Crystal, Symmetry, System, Method, Result, measured
ε-Ag₃Sn, -, "(100) surface, 11.9 Å thin film", PBE, density of states within about 0.2 eV of the Fermi level 0.285 states/eV per atom, -
orthorhombic antimony telluride, No. 62, -, PBE+D3(BJ), hole mass (harmonic mean over directions) 1.345 m_e, "Sb2Te3 (trigonal, R-3m): hole mass 0.34 m_e (density-of-states)"
tetragonal GaAl₂, No. 139, "(001) surface, 17.6 Å thin film", LDA, density of states within about 0.2 eV of the Fermi level 0.402 states/eV per atom, -
orthorhombic Al₂PAs, No. 31, -, PET-OMAD-S (machine-learned potential), elastic Debye temperature 423.5 K, -